Simulation summary

| crystal | space group | system | functional | remark | result |
|---|---|---|---|---|---|
| SiH2F2 adsorbed on Si-terminated C54-TiSi2(111) | - | - | rev-vdW-DF2 | this method missed its lab check on binding energies; some starts fell apart, so it may be short-lived | adsorption free energy in the harmonic approximation at 200 °C and 10 Pa 0.75 eV; adsorption free energy in the harmonic approximation at 300 °C and 10 Pa 0.99 eV; adsorption free energy in the harmonic approximation at 400 °C and 10 Pa 1.22 eV |
| 180° domain wall on (010) in polar orthorhombic (Pca21) HfO₂ | - | locally Pbca wall with reversed tetragonal pattern and polar layers in register, biaxial strain -3% across the polar axis | r2SCAN+rVV10 | not checked against measurements | DW energy -100.6 mJ/m²; activation energy for concerted one-step motion of the full wall with oxygen crossing the cation plane 195.5 mJ/m²; ΔP across the wall, with O crossing the cation plane 132.6 μC cm⁻²; excess thickness due to the domain wall -4 pm |
| Cu substituting for Si at the Σ11 (113)[1-10] symmetric tilt grain boundary in fluorite CoSi2 | - | 1.07 solute atoms per nm² | PBEsol + Landauer transport | the same calculation in r2SCAN missed its lab check on pure metals' clean boundaries; may not be converged | additional specific resistance due to the solute -0.19 fΩ m²; specific resistance (resistance × area) 1.68 fΩ m²; 1 − T̄ (T̄ = mean electron transmission probability) 57.7 %; specific Landauer conductance (per unit area) 0.3432 ×10¹⁵ S/m² |
| amorphous In-Ga-Zn oxide (In:Ga:Zn = 2:3:1) | - | Ga atom (bonded to 5 O; to 4 O without the defect; 2.64 Å from the defect) at interstitial H (charge -1; as a hydroxyl; nearest metals Ga at 2.4 Å, In at 2.6 Å, Ga at 2.6 Å, In at 3.0 Å and Zn at 3.1 Å) | r2SCAN meta-GGA | such values missed their lab check; a learned potential made the glass; metals trap two of the electrons, and in HSE06 such forms are almost never as stable as charge +1 | NQCC C_Q for Ga-71 26.9 MHz; electric field gradient asymmetry parameter 0.72 |
| CdY₂Ge₂ | #127 | crystal structure from r2SCAN | r2SCAN + spin-orbit coupling | - | ballistic-limit conductance per cross-sectional area, current crossing the (001) plane 0.290 ×10¹⁵ S/m²; ballistic-limit conductance per cross-sectional area, current crossing the (100) plane 0.198 ×10¹⁵ S/m²; ballistic-limit conductance per cross-sectional area, current crossing the (110) plane 0.198 ×10¹⁵ S/m²; ballistic-limit conductance per cross-sectional area, current crossing the (101) plane 0.284 ×10¹⁵ S/m²; ballistic-limit conductance per cross-sectional area, current crossing the (111) plane 0.275 ×10¹⁵ S/m² |
| clean W(110) surface | - | MoCl5 adsorbed on a full inhibitor layer of tris(dimethylamino)(methyl)silane (bound by SiMe(NMe2)3 → SiC5H15N2* + C2H6N*; 1.3 per nm²), 1.48 nm² supercell | transition-state theory on rev-vdW-DF2//r2SCAN+rVV10 | not checked against measurements; the inhibitors move aside, over an unknown barrier; with estimated vibrations | Arrhenius Ea for molecular desorption at 400 °C 2.80 eV; base-10 logarithm of the rate constant for desorption of the intact molecule in s⁻¹ at 250 °C -8.3; base-10 logarithm of the rate constant for desorption of the intact molecule in s⁻¹ at 400 °C -2.3; base-10 logarithm of the rate constant for desorption of the intact molecule in s⁻¹ at 550 °C 1.5 |
| amorphous Ga-Zn oxide (Ga:Zn = 1:2) | - | O atom (bonded to 4 Zn; 3.93 Å from the defect) at interstitial H (charge +1; as a hydroxyl; nearest metals Zn at 2.5 Å, Zn at 2.7 Å, Zn at 2.8 Å, Ga at 2.8 Å and Ga at 3.1 Å) | LAK on r2SCAN geometries | such values missed their lab check; a learned potential made the glass; includes a lasting rearrangement of the glass | ¹⁷O quadrupole coupling C_Q (eQV_zz/h) 3.04 MHz |
| clean Cu(111) surface | - | S atom (in O2S; bonded to 2 O) of reacted SO2Cl2 (split into O2S (on Cu) and 2 × Cl (on Cu)), adsorbate coverage of 1.14 per nm² | PBEsol ΔSCF on r2SCAN+rVV10 geometries | not checked against measurements; other products may be lower | S 2p3/2 core-level shift relative to S bonded to 2 O and 2 Cl in gas-phase SO₂Cl₂ after adding the work function of the adsorbate-free surface -6.85 eV |
| freestanding (111)-oriented nonpolar Pbcn Hf₀.₅Zr₀.₅O₂ thin film with a thickness of 4 cation layers | - | Miller indices referred to a 4.9 × 5.7 × 5.2 Å cell, alternating Hf and Zr planes, clean surface | PBEsol on r2SCAN+rVV10 geometries | not checked against measurements; it may have no barrier to the lower form; only metastable | surface energy γ (mean of both faces) 1.30 J/m^2; energy above the bulk monoclinic (P21/c) polymorph 637.6 meV per cation; size of the vacuum-level shift from one face to the other 0.11 eV |
| elementary step NHN* + * → N₂* + H* on Ir(211) | - | - | rev-vdW-DF2 | this method missed its lab check | activation energy from the adsorbed reactant 0.82 eV |
| zinc-blende AlP | F-43m | interstitial O, charge -2, no free-carrier scattering, 1e20 defects/cm³ | HSE06 (partly with r2SCAN force constants) + T-matrix and Boltzmann transport | the same calculation in r2SCAN missed its lab check on dopants that give free carriers; the defect's scattering is probably a little low | κ_lat at 300 K with defect-induced IFC changes alone (defect mass set to zero) 52.2 W m⁻¹ K⁻¹ |
| corundum (alumina) | - | tin substitutional on aluminum, charge 0, spin 1/2, about C3 symmetry, nucleus: Sn with 6 O at 2.07 to 2.21 Å, part of the defect and with the most spin | DD-PBE0 on HSE06 geometries | this charge is never the stable one; the isotropic part lacks core polarization | isotropic ¹¹⁹Sn hyperfine coupling constant A_iso -24908 MHz; A_dip(¹¹⁹Sn) (A∥ = A_iso + 2A_dip) -71.9 MHz |
| zinc telluride | #216 | hafnium substitutional on zinc, optimal growth conditions for doping, Hf at -0.92 eV and Zn at -0.06 eV on a chemical-potential scale where the pure elements are 0 | r2SCAN+rVV10 with HSE06 band edges | not checked against measurements | charge-state +2 formation energy (EF at the VB maximum) 0.18 eV; charge-state +1 formation energy (EF at the VB maximum) 1.18 eV; charge-state 0 formation energy (EF at the VB maximum) 2.77 eV; charge-state -1 formation energy (EF at the VB maximum) 4.85 eV; charge-state -2 formation energy (EF at the VB maximum) 7.02 eV; midgap formation energy 2.34 eV |
| interstitial O near the a-Al₂O₃/a-InGa₃Zn₂O₈ interface | - | 1.2 Å into the amorphous Al2O3 from interface 2, bonded to 1 Ga + 1 O + 1 Zn at charge +2, bonded to 2 Al + 1 Zn at charge -2 | HSE06 hybrid DFT | one site in one model; not converged with the cell's size; its depth differs with its charge; this method missed its lab check | U_eff = E(q+1) + E(q−1) − 2E(q) at q = +1 0.03 eV; U_eff = E(q+1) + E(q−1) − 2E(q) at q = 0 2.03 eV |
| wet-etch step in which aqueous F⁻ breaks the Ge-O bond of the GeO₂ cluster model GeCl(OH)₂-OGeH₃ | - | explicit solvation by 3 further H2O, 1 mol dm⁻³ etchant, by an associative mechanism | ωB97M-V/SMD//B3LYP-D4 | this method missed its lab check | largest free energy barrier at 25 °C measured from the reactants or any preceding minimum 62.5 kJ mol⁻¹; per-bond log10 TST rate (rate in s⁻¹) for 1 M etchant at T = 25 °C 1.8; log k2 (Eyring, per bond, k2 in M⁻¹ s⁻¹, 25 °C, infinite dilution) 3.6 |
| lone Sc atom on free-standing graphene with a six-atom hole made by deleting a single ring | - | - | r2SCAN+rVV10 | not checked against measurements; the atom falls into the opening, which then holds it; leaving the opening costs more | ΔE‡ for passage through the sheet, relative to the landing site 0.00 eV |